compound, symmetry, system, method, remark, result
β-gallium(III) oxide, C2/m, "(S_{O}–V_{Ga}) defect complex, Ga site: 4-fold O coordination, mean distance 1.84 Å, O site: 3-fold Ga coordination, mean distance 1.91 Å, net moment 1 μB (q = -2) and 0 μB (q = -3)", HISS, one charge is never the lowest (negative U); the host also self-traps holes; such values missed their lab check, "vertical emission energy for radiative capture of a hole by the defect in charge state -3 2.58 eV; vertical optical ionization energy, hole to the valence band, initial charge state -2 4.69 eV"
monoclinic (P21/c) ZrO2 with Zn on 6.25% of the cation sites and Mo on 6.25% of the cation sites, -, "stress-free, one quasi-random Zr28Zn2Mo2O64 cell", DFT (r2SCAN), not checked against measurements, calculated energy band gap (counting any defect levels) 2.18 eV